Within DFT (PBEsol), Bi2ScAlO6 (space group P4/mmm, No. 123) is found to have a modulus of rigidity (Hill average) of 97.92 GPa, an E_Hill of 249.0 GPa, a c11 of 317.5 GPa, a c12 of 131.5 GPa and a c13 of 102.1 GPa.